Crystal; Symmetry; System; Method; Remark; Result
m-hafnia; -; nitrogen atom occupying an oxygen lattice site complexed with a tin atom occupying a hafnium lattice site, charge 0, spin 1/2, on the O site with 3 Hf at a mean 2.08 Å, about C1 symmetry, nucleus: Sn with 5 O at 2.03 to 2.15 Å and 1 N at 2.06 Å, part of the defect, 2.06 Å from the atom with the most spin; HSE06 hybrid DFT; this charge is never the stable one; "Voronoi spin population of the atom -0.003 electrons; s-orbital spin population in the atom's PAW sphere -0.010 electrons; site-projected net spin of p character (PAW sphere) -0.008 electrons; atomic d spin population ρd (PAW sphere) 0.005 electrons; f component of the site's PAW-sphere spin magnetisation 0.005 electrons"
4H-silicon carbide; P63mc, no. 186; vanadium atom occupying a silicon lattice site complexed with a carbon-site vacancy, 4H polytype, charge 0, spin 1/2, on the hexagonal site of C and the hexagonal site of Si, about Cs symmetry, nucleus: Si with 4 C at 1.87 to 1.90 Å, 3.13 Å from the atom with the most spin, mean of 4 alike; DD-PBE0 on HSE06 geometries; -; Voronoi spin population of the atom 0.006 electrons
diamond cubic silicon; Fd-3m, no. 227; bismuth at a substitutional site, charge 0, spin 1/2, about Td symmetry, nucleus: Si with 4 Si at 2.36 Å, 5.91 Å from the atom with the most spin, mean of 24 alike; PBEsol on HSE06 geometries; the cell is far too small for this state; Voronoi spin population of the atom 0.004 electrons